{"formula": "ScSbSe", "sg": "P4/nmm", "xc": "the Boltzmann equation for a metal (r2SCAN, scaled by Ziman's formula, with PBEsol's spin-orbit correction)", "phonon contribution to the electrical resistivity at 77 K (Ziman formula) [uOhm cm]": 2.69}
{"formula": "Li₂PdPt", "sg": "P6̄m2, #187", "case": "spin-orbit: if heavy", "xc": "the Boltzmann equation for a metal (r2SCAN, scaled by Ziman's formula, with PBEsol's spin-orbit correction)", "phonon contribution to the electrical resistivity at 77 K (Ziman formula) [uOhm cm]": 0.72}
{"formula": "NbW7", "sg": "P4/mmm", "xc": "the Boltzmann equation for a metal (r2SCAN, scaled by Ziman's formula, with PBEsol's spin-orbit correction)", "phonon contribution to the electrical resistivity at 77 K (Ziman formula) [uOhm cm]": 0.81}
{"formula": "HfSiSe", "sg": "P4/nmm, #129", "case": "spin-orbit: if heavy", "xc": "the Boltzmann equation for a metal (r2SCAN, scaled by Ziman's formula, with PBEsol's spin-orbit correction)", "phonon contribution to the electrical resistivity at 77 K (Ziman formula) [uOhm cm]": 2.21}
{"formula": "PdPtAl4", "sg": "P4/mmm", "case": "spin-orbit: if heavy", "xc": "the Boltzmann equation for a metal (r2SCAN, scaled by Ziman's formula, with PBEsol's spin-orbit correction)", "phonon contribution to the electrical resistivity at 77 K (Ziman formula) [uOhm cm]": 1.23}